Simulation summary

Formula; Symmetry; Case; Theory; Vacuum work function [eV]
Ru2Al3; I4/mmm; (001) surface, 21.5 Å film; LDA; 3.5
(111) cubic PdAl₂ surface; Fm-3m; 13.7 Å film; PBEsol; 4.3
(11-20) hexagonal ordered Ta₀.₅Nb₀.₅N surface; P-6m2; 5.9 Å film; PBEsol; 4.2
HfRu; -; (110)-oriented film, about 9 Å thick; PBEsol; 4.5